ZrC (Fm-3m), Co migration by the interstitial mechanism by optB86b-vdW on r2SCAN geometries (remark: not checked against measurements) → migration barrier in all three dimensions 0.58 eV, highest saddle-point energy along the Co diffusion path relative to bulk Co 5.72 eV
clean AlN(10-10) surface, Cl atom (bonded to Si, and to Al of the surface) of intact adsorbed SiHCl3, coverage 1.08 per nm² by r2SCAN+rVV10 (remark: partly dissociated, with a bond stretched by over 18%; at best metastable, as a reacted form is lower) → Cl-Si bond distance 2.51 Å, bond length between adsorbate Cl and surface Al 2.26 Å, height above the topmost non-hydrogen atom of the adsorbate-free surface 2.1 Å
Ir(CH2CHCH2)3 adsorbed on Ir(111) already carrying 5.0 CH3C adsorbates per square nanometre, 1.61 nm² cell by RPBE//rev-vdW-DF2 (remark: the same calculation in rev-vdW-DF2 missed its lab check on clean surfaces; it binds differently on the clean surface) → change in adsorption energy relative to the clean surface (positive = weaker binding) 1.35 eV
α-quartz silica (P3221), defect pair of a B-on-Si substitution and a P-on-Si substitution, net spin 1 μB at charge -1 and 0 μB at charge -2, in a metastable form at charge -1 by DD-r2SCAN (remark: one charge is never the lowest (negative U); the pair isn't bound at some charges; one vibration describes it poorly; such values missed their lab check) → Huang–Rhys factor in charge state -1, starting from the geometry of charge state -2 68, effective harmonic phonon energy of the q = -1 potential energy curve in the -1/-2 configuration coordinate diagram 46 meV, Huang–Rhys factor in charge state -2, starting from the geometry of charge state -1 53, effective harmonic phonon energy of the q = -2 potential energy curve in the -1/-2 configuration coordinate diagram 54 meV, emission bandwidth at 0 K for hole capture by a center of charge -2 0.50 eV